* uranium iron phosphide UFe₂P₂ (I4/mmm), point defect Zr_U, 1-in-5 replacement: SevenNet-l3i5 (machine-learned potential) substitution energy E<sub>sub</sub> -0.58 eV
* yttrium scandium indium nitride Y<sub>3</sub>Sc<sub>2</sub>InN<sub>6</sub> (#8), C<sub>N</sub> (next to 2 In, 3 Sc and 1 Y), on 1 of 12 sublattice sites: HSE06 substitution energy E<sub>sub</sub> 3.96 eV
* Sr2GeSe4 (Ama2), I substituting for Se (3-fold site), 1 in 16: r²SCAN+rVV10 substitution energy E<sub>sub</sub> 0.63 eV
* Bi<sub>2</sub>OS<sub>2</sub> (#72), As<sub>Bi</sub>, on 1 of 12 sublattice sites: HSE06 (remark: doubtful: the cells may differ in a second way, such as a distortion that only some of them made, so their differences needn't come from the stated change) substitution energy E<sub>sub</sub> 0.14 eV